WC predicts that the (11-20) surface of Ba2NH in P-3m1 (9.6 Å film) (remark: doubtful: it includes the strain energy of another functional's geometry) has a surface energy σ of 0.62 J m⁻².
OFR2 gives a neutral titanium interstitial in tetragonal ScHf2Zr4Ti in P4/mmm (relative to the pure elements, supercell of 32 atoms) (remark: doubtful: it includes the strain energy of another functional's geometry) a formation energy E_f of 1.99 eV.
r2SCAN gives tetragonal Mg7Au2In in I4/mmm an a of 4.564 Å and a unit-cell edge length c of 20.86 Å.
r2SCAN predicts that tetragonal HfRu2FeC in P4/mmm (remark: doubtful: a missing or small moment may come from starting with too little spin, or none) has a near-Fermi-level density of states (DOS, window half-width ≈ 0.4 eV) of 0.427 states/eV per atom.
r2SCAN predicts that monoclinic NaAg3Te4O14 in C2/m has an energy relative to the composition-weighted average of Ag2Te2O7 and Na2Te2O7 in their Imma forms of -2.908 meV atom⁻¹.
LDA predicts that the (110) surface of PuIn in P4/mmm (6.6 Å film) has a magnetization M of 2.78 μB/atom.
r2SCAN predicts that the (110) surface of Ti4CoAg in P4/mmm (8.3 Å film) has a WF of 3.85 eV.
r2SCAN+D3(BJ) gives a tetragonal Ta3In(110) slab in P4/mmm (7.2 Å thick layer) a surface energy σ of 2.48 J m⁻².
HISS predicts that a tetragonal MoCuAl4(101) slab in P4/mmm (16.9 Å thick layer) has a WF of 4.34 eV.
HSE12s predicts that a tetragonal Y3ZnGa2(110) slab in P4/mmm (5.0 Å thick layer) (remark: doubtful) has a near-Fermi-level density of states (DOS, window half-width ≈ 0.2 eV) of 0.838 states/eV per atom.
TASK predicts that nitrogen-site oxygen in a sheet of AlB2N3 (with 8.33% oxygen) has a conduction band minimum below the vacuum level of 1.42 eV.
PBEsol gives rhombohedral Hf6TiN7 in R-3 (remark: doubtful) a near-Fermi-level density of states (DOS, window half-width ≈ 0.4 eV) of 0.341 states/eV per atom.